Simulation summary

Crystal & Case & Theory & Remark & Ionization energy averaged over both surfaces [eV] & Mean of the top- and bottom-surface EAs [eV] & Computed VBM–CBM gap (counting any surface states) [eV] \\
\hline
unsupported 6-cation-layer HfO$_2$ (100) slab cleaved from the antipolar Pbca phase & Miller indices refer to a 10.0 × 5.2 × 5.0 Å cell, 2×1 supercell, clean surfaces & HSE06 on r2SCAN+rVV10 geometries & not checked against measurements; the k-mesh can miss a band edge & 8.87 & 3.43 & 5.4 \\